Formula & Case & Method & Remark & Bader charge of Hf (ground state) [e] & Bader charge of Hf (with the core hole, counting its charge) [e] \\
\hline
hydroxylated monoclinic HfO2(-111), with 2.3 terminal OH, 2.3 bridging OH and 2.3 H2O per nm² & surface Hf atom (bonded to 6 O, and to Br of the adsorbate; 1.9 Å below the adsorbate-free surface's top heavy atom) beside reacted HBr (split into Br (on Hf) and H (on O)), coverage 0.76 per nm² & r2SCAN on r2SCAN+rVV10 geometries & other products may be lower & 2.63 & 2.73 \\